Computed values

(1 2 0) Co5Ta surface [Pmmn]; r2SCAN meta-GGA; surface energy 2.63 J m⁻²